First-principles data

| Compound | Symmetry | Case | Method | ΔE$_{sub}$ [eV] |
|---|---|---|---|---|
| Sr$_3$Lu$_4$O$_9$ | No. 146 | $\mathrm{Y_{Lu}}$ center (site 3 of 4), 1 in 8 | DFT (PBEsol) | -0.11 |